First-principles data

Within GGA-PBEsol, stannite CuInS4Zn2(100) (I-42m) (thickness t = 13.6 Å) is found to have a surface formation energy of 0.99 J m⁻².
Within vdW-DF2, a substitutional Ir impurity at the Nb site in Nb3S4 (P6_3/m) (1-in-12 replacement) is found to have a DOS near E_F (about ±0.4 eV) of 0.428 states/eV per atom.
Within rev-vdW-DF2, Zn substituting for Al in Ir3RhAl4 (I4/mmm) (1 in 16) (remark: doubtful: it includes the strain energy of another functional's geometry) is found to have a substitution energy E_sub of 0.91 eV.
A substitutional Ge impurity at the Si site in anticotunnite Mg2Si (1-in-16 replacement) was studied in vdW-DF2 (remark: doubtful: it includes the strain energy of another functional's geometry), where its substitution energy E_sub equals -0.35 eV.
A substitutional Ir impurity at the Pt site (site 2 of 2) in FePt3 (P4/mmm) (1-in-24 replacement) was studied in SevenNet-0 (machine-learned potential), where its substitution energy E_sub equals 0.32 eV.
AuI4K5 (I4/mmm) was studied in HSEsol, where its theoretical band gap equals 3.43 eV.
Within LDA, Hg4PbSe5(100) (Imm2) (thickness t = 4.4 Å) is found to have an electron affinity χ of 3.81 eV.
A substitutional W impurity at the Sn site (5-fold site) in S3SeSnZr (P1) (1-in-4 replacement) was studied in HISS, where its DOS near E_F (about ±0.4 eV) equals 0.075 states/eV per atom.
A neutral N-site vacancy (site 4 of 4) in Al3N2P (Cm) (vs. pure elements, 36 atoms/cell) was studied in GGA-PBEsol, where its formation enthalpy equals 4.01 eV.
The (110) surface of CoCu3Al4 (P4/mmm) (8.2 Å film) was studied in r2SCAN+rVV10, where its surface formation energy equals 1.56 J m⁻².
The (100) surface of β-PtO2 (Pnnm) (6.7 Å film) was studied in r²SCAN, where its surface formation energy equals 1.97 J m⁻².
Mg2Y (I4_1/amd) was studied in r2SCAN+D3(BJ)-ATM+SOC, where its DOS near E_F (about ±0.4 eV) equals 0.866 states/eV per atom.
ordered ZnS0.5Te0.5(11-20) (R3m) (thickness t = 4.0 Å) was studied in HSE06@PBE, where its theoretical band gap equals 3.61 eV. When bulk ZnS0.5Te0.5 (alloy) is measured, the band gap is 2.36 eV.
A substitutional Al impurity at the Ni site in Fe2MnNi (P4mm) (1-in-9 replacement) was studied in SevenNet-l3i5 (machine-learned potential), where its substitution energy E_sub equals -1.19 eV.
AuY2Zn (P4/mmm) was studied in HSE12, where its DOS near E_F (about ±0.4 eV) equals 0.418 states/eV per atom.
Within MACE-MPA-0 (machine-learned potential), GeNi3Si2Ti3 (P-62m) is found to have a bulk modulus B of 149 GPa.
A (100) film of Fe3Pt (about 7 Å thick) was studied in HSE, where its DOS near E_F (about ±0.2 eV) equals 0.246 states/eV per atom, its spin polarization ratio near the Fermi energy equals -14.18 % and its maximum site-projected spin moment equals 3.415 Bohr magnetons.
Within revTPSS, D019 Ir3Mo is found to have a DOS near E_F (about ±0.4 eV) of 0.645 states/eV per atom.
V3Mn4Ga (Pmmm) was studied in PBEsol+DMFT, where its largest screened d-shell local moment in the paramagnetic phase equals 1.198 Bohr magnetons and its maximum equal-time d-shell moment equals 2.319 Bohr magnetons.
CsSe2TeTl (C2/m) was studied in GGA-PBEsol (remark: without LO-TO splitting), where its top zone-centre optical mode equals 179 cm^-1.
O5PTa (P4/nmm) was studied in r²SCAN, where its formation energy from the elements equals -2.84 eV atom⁻¹.
MoS4Ta (P-6m2) was studied in optB88-vdW, where its DOS near E_F (about ±0.4 eV) equals 0.354 states/eV per atom.
A substitutional As impurity at the Hg site in stannite Cu2GeHgS4 (I-42m) (1-in-4 replacement) was studied in GGA-PBEsol, where its substitution energy E_sub equals 1.56 eV.
Co3Fe4(0001) (R-3m) (thickness t = 5.7 Å) was studied in v2-sregTM (remark: doubtful), where its spin polarization ratio near the Fermi energy equals -23.52 %.
Within EAM (force field), CoNi4Pd3 (I4/mmm) is found to have a bulk modulus B of 154 GPa.
A substitutional Ga impurity at the In site in InTi2 (Cmcm) (1-in-12 replacement) was studied in HISS, where its DOS near E_F (about ±0.4 eV) equals 0.526 states/eV per atom.
Within r²SCAN, PtCoNi2Ge4 (Pm) is found to have a crystallographic density D_x of 9.855 g/cc, a mean nearest-neighbour distance of 2.351 Å, a lattice constant a of 5.355 Å, a unit cell dimension b of 3.500 Å, a cell length c of 5.951 Å and a ∠(a, c) of the conventional cell of 90.30 °.
Within HSE, S5SeZn6 (C2) is found to have a lattice constant a of 12.23 Å, a unit cell dimension b of 5.470 Å and a cell length c of 7.736 Å.
NaRbS2Zn (C2/c) was studied in OFR2, where its theoretical largest E_g near the Fermi energy equals 2.481 eV and its theoretical E_LUMO − E_HOMO equals 2.481 eV.
Within AM05, In2LaNi9(100) (P4/mbm) (thickness t = 4.1 Å) is found to have a DOS near E_F (about ±0.2 eV) of 1.356 states/eV per atom, a spin polarization ratio near the Fermi energy of -36.80 % and a maximum site-projected spin moment of 0.325 Bohr magnetons.
Within vdW-DF2, a substitutional Bi impurity at the Ge site in GeO4Zn2 (I4_1/amd) (1-in-4 replacement) is found to have a substitution energy E_sub of 2.08 eV.
AlCo3Zr2(10-10) (P6_3/mmc) (thickness t = 13.1 Å) was studied in r²SCAN, where its E_vac − E_F equals 3.78 eV.